First-principles data

TASK on r2SCAN geometries gives Mo-doped β-Ga₂O₃ (C2/m, 8.33% of Ga sites substituted, 3.2×10²¹ cm⁻³) (dopants: neutral and periodic, site neighbors: 6 O, lattice: undoped r2SCAN, SOC: off) (remark: not checked against measurements) a mean energy of the minority-spin Mo d level in the conduction band (above the valence band edge) of 6.50 eV, a bottom of the minority-spin Mo d level in the conduction band (above the valence band edge) of 6.15 eV, a top of the minority-spin Mo d level in the conduction band (above the valence band edge) of 6.90 eV, a filling of the minority-spin Mo d level in the conduction band of 0.0 % and a share on Mo of the minority-spin Mo d level in the conduction band of 77 %.
rev-vdW-DF2//r2SCAN+rVV10 predicts that the reaction O-Hf(NEtMe)3* + H2Se → O-Hf(NEtMe)2(SeH)* + HNEtMe (co-reactant's ligand exchange; following O-H* + Hf(NEtMe)4 → O-Hf(NEtMe)3* + HNEtMe; the grafted Hf is bonded to one O and one OH of the surface) on α-cristobalite SiO2(101) with 4.9 single silanols per nm² (1.63 nm² cell) (remark: r2SCAN+rVV10 missed its lab check on barriers; a lower path may exist; other bonds change too) has a reverse barrier (from the adsorbed products) of 0.66 eV.
a collision-limit estimate on ωB97M(2)//PBE0-D3(BJ) gives the gas-phase reaction Sc(OH)3 → Sc(OH)2 + OH (remark: not checked against measurements) a log10 of an upper bound on the high-pressure rate constant in s⁻¹ (200 °C) of -40.4, a log10 of an upper bound on the high-pressure rate constant in s⁻¹ (300 °C) of -30.4 and a log10 of an upper bound on the high-pressure rate constant in s⁻¹ (400 °C) of -23.3.
PBEsol gives Cu on Ir's site at the 1/2⟨110⟩ 60° dislocation in Ir (Fm-3m) (Burgers vector 1/2⟨110⟩, line along ⟨110⟩, glide plane (111), one defect per 8.1 Å of line) a distance from Cu to its nearest atom (in the bulk) of 2.7 Å and a Löwdin charge of Cu (in the bulk) of 0.56 e.
ωB97M-V/SMD//B3LYP-D4 predicts that the aqueous cleavage of the Si-N bond of Si(NH2)2-NH in the ring Si(NH2)2NH(SiH2NH)2 (a cluster model of silicon nitride) by water (helped by H3PO4) (3 further explicit waters, etchant at 1 mol/L, associative path) (remark: this method missed its lab check) has a Gibbs energy of the reactant complex relative to the separated reactants (25 °C) of -16.7 kJ/mol, a Gibbs energy of the first transition state relative to the separated reactants (Si-O forms, 25 °C) of 25.9 kJ/mol, a Gibbs energy of the first intermediate relative to the separated reactants (adduct, 25 °C) of 12.9 kJ/mol, a Gibbs energy of the second intermediate relative to the separated reactants (adduct, 25 °C) of -36.3 kJ/mol, a Gibbs energy of the third transition state relative to the separated reactants (H transfer, 25 °C) of -11.8 kJ/mol and a Gibbs energy of the third intermediate relative to the separated reactants (adduct, 25 °C) of -24.7 kJ/mol.
PBEsol ΔSCF on r2SCAN+rVV10 geometries predicts that a C atom (in a molecule with no bond to the surface; bonded to H and 2 O) of intact adsorbed HCOOH on amorphous Si₃N₄ with NH₂ and NH surface densities of 4.3 and 4.3 nm⁻², respectively (areal coverage of 0.86 per square nanometer) (remark: its lab check passed, but had no case like this; one small patch, and a learned potential made the glass; the surface is metastable, as it has a lower form; less sure, as electrons probably drifted into a level that the hole pulls down) has a core-level C 1s binding energy (from the vacuum level of the adsorbate-free surface, calibrated to one measured line) of 292.72 eV.
PBEsol at r2SCAN's lattice gives a defect pair of an arsenic-site vacancy and nitrogen substituting for arsenic in zinc-blende GaAs (charge -1, C1 symmetry, local vibrational mode: the highest of 3) a harmonic wavenumber (64-site cell, one k-point) of 453 cm-1.
ωB97M-V//ωB97X-D3(BJ) predicts that the gas-phase dissociative electron attachment e⁻ + Pt(acac) → Pt⁻ + acac (acac: acetylacetonato) (remark: not checked against measurements) has a thermochemical threshold energy at 0 K of 1.06 eV.
LC-ωPBE-D3(BJ)/SMD//B3LYP-D4 predicts that the aqueous cleavage of the Si-H bond of Si(OH)2F-H by F⁻ (3 further explicit waters, etchant at 1 mol/L, associative path) (remark: this method missed its lab check) has a Gibbs energy barrier at 25 °C (largest rise from the reactants or any minimum reached first) of 84.9 kJ/mol and a log10 of the Eyring rate per bond in s⁻¹ (25 °C, 1 mol/L of etchant) of -2.1.
ωB97M-V//ωB97X-D3(BJ) gives the gas-phase dissociation WCl4(NH2)⁺ → WCl4 + NH2⁺ (remark: not checked against measurements) a dissociation energy at 0 K of 5.62 eV.
HSE06 gives Heusler Ni₂NbAl (remark: not checked against measurements; the lattice has imaginary phonons at 295 K in one or more functionals) a Fermi surface area summed over both spins of 22.3 Å⁻², a mean Fermi velocity of 5.27 ×10⁵ m/s and a density of states at the Fermi level of 0.355 states/(eV atom).
LC-ωPBE-D3(BJ)/SMD//B3LYP-D4 predicts that the aqueous cleavage of the Si-O bond of Si(OH)2-O in the ring Si(OH)2O(Si(OH)2O)2 (a cluster model of strained SiO2) by water (3 further explicit waters, in pure water, associative path) (remark: this method missed its lab check) has a Gibbs energy barrier at 25 °C (largest rise from the reactants or any minimum reached first) of 82.7 kJ/mol and a log10 of the Eyring rate per bond in s⁻¹ (25 °C, in pure water) of -1.7.
r2SCAN+rVV10//rev-vdW-DF2 gives F–H bond scission of HF* to F* + H* over the Co/Si termination of CoSi(100) (remark: not checked against measurements; the slab's lower magnetic state isn't used) a reaction energy (each species adsorbed separately) of -1.16 eV.
B2GP-PLYP-D3(BJ)//ωB97X-D3(BJ) gives the gas-phase dissociative ionization e⁻ + Ti(OiPr)2 → Ti(OiPr)⁺ + OiPr + 2 e⁻ (remark: not checked against measurements) a thermochemical threshold energy at 0 K of 11.04 eV.
TASK predicts that O interstitial near the amorphous SiO₂/amorphous InGaZnO₄ interface (interface 2, depth 3.0 Å into a-InGaZnO₄, CN(In) = 1 and CN(O) = 1 for charge +1, CN(In) = 3 for charge -2) (remark: one site in one model; includes a wider rearrangement of the stack; the same calculation in HSE06 missed its lab check) has an effective correlation energy U (charge 0) of 1.56 eV.
r2SCAN predicts that an O atom (bonded to 1 In, 1 Ga and 1 Zn; 2.89 Å from the defect) at an O vacancy (charge 0; the missing O was bonded to 1 In, 1 Ga and 2 Zn; nearest metals Zn at 1.6 Å, Ga at 1.8 Å, Zn at 1.8 Å, In at 2.9 Å and Zn at 3.4 Å) in In-Ga-Zn oxide (amorphous, 2:1:2 metal atomic ratio) (remark: not checked against measurements; a learned potential made the glass; with the core hole its sign may differ) has an initial-state O 1s binding-energy shift (relative to its element's mean in the defect-free film) of 0.18 eV and an initial-state O 1s binding-energy shift (relative to the same atom without the defect) of -0.23 eV.
ωB97M-V//ωB97X-D3(BJ) predicts that the gas-phase dissociative electron attachment e⁻ + EtPO3H2 → CH2P(O)(OH)2 + CH3⁻ (parent molecule: ethylphosphonic acid) (remark: not checked against measurements) has a thermochemical threshold energy at 0 K of 3.83 eV.
ωB97M-V/SMD//B3LYP-D4 gives the second transition state of Sc-O bond breaking during aqueous etching of Sc₂O₃ with H₃PO₄ (modeled by the Sc(OH)₂(H₂O)-OSc(OH)₂(H₂O) cluster) (3 further explicit waters, etchant at 1 mol/L, a path on which the metal first binds the new group; at this point: Sc-O breaks) a Sc-O Wiberg bond order (bond to the leaving group) of 0.07, an intrinsic atomic orbital charge on the central Sc of 1.39 e and an intrinsic atomic orbital charge on the leaving O of -0.86 e.
HSE06 on r2SCAN+rVV10 geometries predicts that a freestanding (100)-oriented monoclinic ZrO₂ (P21/c) thin film with a thickness of 6 cation layers (adsorbate density 1 NH₃/28 Å² on each face) (remark: not checked against measurements; sensitive to the arrangement of H) has a magnitude of the difference between its faces' vacuum levels of 0.00 eV and a change in ionisation energy from the bare film (from the bulk band edge, mean of both faces) of -1.96 eV.
transition-state theory on optB88-vdW//r2SCAN+rVV10 gives the reaction O-H* + HfCp(NMe2)3 → O-Hf(C5H5)(NMe2)2* + HNMe2 (HfCp(NMe2)3 = (cyclopentadienyl)tris(dimethylamido)hafnium) at a full inhibitor layer of (dimethylamino)trimethylsilane (bound by SiMe3(NMe2) + H* → SiC3H9* + C2H7N; 2.5 per nm²) on amorphous HfO₂ with 6.7 OH per 100 Å² of surface (10 Pa gas pressure, 1.19 nm² cell) (remark: not checked against measurements; a surface atom is drawn up, over an unknown barrier; an unconfirmed saddle; one patch of a glass that a learned potential made; with estimated vibrations) a Arrhenius activation energy of the reaction from the adsorbed state (250 °C) of 1.99 eV, a log10 of the rate constant of the reaction from the adsorbed state in s⁻¹ (250 °C) of -11.1, a log10 of the reverse rate constant in s⁻¹ (250 °C) of 6.1 and a log10 of the reaction probability per collision (250 °C) of -20.3.
HSE06 gives a defect pair of a nitrogen-site vacancy and an aluminum-site vacancy in 2H-AlN (charge +1, spin 1/2, about C1 symmetry, nucleus: N with 3 Al at 1.86 to 1.88 Å, with the most spin) a principal ¹⁴N hyperfine value (smallest in size) of -6.40 MHz, a principal ¹⁴N hyperfine value (middle in size) of -6.52 MHz, a principal ¹⁴N hyperfine value (largest in size) of 104 MHz and a core-polarization part of the isotropic ¹⁴N hyperfine coupling of -36.5 MHz.
PBEsol + dilute-defect thermodynamics with r2SCAN vibrations predicts that Al vacancy in Al4Ca (I4/mmm) (site of multiplicity 4 and symmetry 4mm) (remark: the same calculation in r2SCAN missed its lab check on diffusion in compounds) has a log10 of the equilibrium concentration per lattice site at 400 °C (stoichiometric crystal) of -4.9, a log10 of the equilibrium concentration per lattice site at 400 °C (0.2 at.% excess Al) of -5.3 and a log10 of the equilibrium concentration per lattice site at 400 °C (0.2 at.% excess Ca) of -2.7.
r2SCAN+rVV10 gives the reaction C3H9OSi* + H* → C3H10OSi at a full inhibitor layer of (dimethylamino)trimethylsilane (bound by SiMe3(NMe2) + H* → SiC3H9* + C2H7N; 2.7 per nm²) on amorphous Al₂O₃ with 7.2 OH per 100 Å² of surface (1.11 nm² supercell) (remark: one patch of a glass that a learned potential made; the slab has a lower form) a H-O distance at the transition state (a bond that the reaction forms) of 1.22 Å, a O-H distance at the transition state (a bond that the reaction breaks) of 1.29 Å, a O-Al distance at the transition state (a bond that the reaction breaks) of 1.88 Å, a lower bound on the transition state's imaginary frequency of 906 cm-1 and a zero-point correction to the activation barrier of -0.10 eV.
r2SCAN-D4/SMD//B3LYP-D4 with 12 explicit outer waters gives the ligand exchange reaction [Fe(NH₃)₂(H₂O)₄]²⁺ + NH₃ → [Fe(NH₃)₃(H₂O)₃]²⁺ + H₂O in water (remark: the same calculation in ωB97M-V/SMD missed its lab check; the method's mean absolute error on like measurements is 1.9 log units) a log10 of the binding constant at 25 °C of 3.0.